Computed values

Cl substitution for Ni at the (110) TB in MnP-type NiSi, substituting for Ni 2.6 Å from the boundary plane, one solute atom per 0.68 nm²
functional: r2SCAN
remark: not checked against measurements; the solute relaxes over 1 Å off that site
energy change on moving the solute from a substitutional site in bulk NiSi to the segregation site: -0.55 eV